Calculations on the gas-phase DEA reaction CFBrI2 + e⁻ → CFBrI + I⁻ with r²SCAN-D4//ωB97X-D3(BJ) (remark: not checked against measurements) yield a thermochemical threshold Eth(0 K) of -1.35 eV.